We ran SevenNet-0 (machine-learned potential) on Fe2RhPt3Ni2 (Cmmm) (remark: without LO-TO splitting) and found that its highest phonon wavenumber at q = 0 (without LO–TO splitting) is 223 cm-1. When PtZn (P6$_3$/mmc) is calculated with DFT-PBEsol (remark: without LO-TO splitting), the highest phonon wavenumber at q = 0 (without LO–TO splitting) is 191 cm-1. When NbO$_6$Sr$_2$Zr (P4/mmm) is calculated with MACE-MPA-0 (machine-learned potential) (remark: without LO-TO splitting), the highest phonon wavenumber at q = 0 (without LO–TO splitting) is 653 cm-1. We ran DFT-PBEsol on C15 Mo$_2$Zr (+1.6% biaxial strain in the (001) plane, other dimensions held) (remark: without LO-TO splitting) and found that its highest phonon wavenumber at q = 0 (without LO–TO splitting) is 312 cm-1. We ran DFT-PBE on AsBeLi (P4/nmm) (+0.75% biaxial strain in the (110) plane) (remark: without LO-TO splitting) and found that its highest phonon wavenumber at q = 0 (without LO–TO splitting) is 552 cm-1. When BiKLi$_6$O$_6$ (R$\bar{3}$m) (+1% uniaxial strain along [1-100]) is calculated with DFT-PBE (remark: without LO-TO splitting), the highest phonon wavenumber at q = 0 (without LO–TO splitting) is 548 cm-1. When Al$_3$InP$_4$ (P$\bar{4}$3m) (+1% biaxial strain in the (001) plane) is calculated with SevenNet-l3i5 (machine-learned potential) (remark: without LO-TO splitting), the highest phonon wavenumber at q = 0 (without LO–TO splitting) is 388 cm-1. When rock-salt CTi is calculated with optB86b-vdW (remark: without LO-TO splitting), the highest phonon wavenumber at q = 0 (without LO–TO splitting) is 526 cm-1. When CdHgS$_4$Zn$_2$ (P3m1) (+1% biaxial strain in the (10-10) plane) is calculated with DFT-PBEsol (remark: without LO-TO splitting), the highest phonon wavenumber at q = 0 (without LO–TO splitting) is 327 cm-1. When CoFeNi$_2$ (Pmm2) is calculated with MACE-MPA-0 (machine-learned potential) (remark: without LO-TO splitting), the highest phonon wavenumber at q = 0 (without LO–TO splitting) is 257 cm-1. We ran DFT-PBE on NV (Fm$\bar{3}$m) (remark: without LO-TO splitting) and found that its highest phonon wavenumber at q = 0 (without LO–TO splitting) is 362 cm-1. As measured, unstrained Se (trigonal, P3121) has a highest zone-centre phonon of 237 cm⁻¹ (A1 Raman). We ran PBE+D3(BJ) on trigonal Se (+6.75% shear strain between [1-100] and [0001]) (remark: without LO-TO splitting) and found that its highest phonon wavenumber at q = 0 (without LO–TO splitting) is 208 cm-1.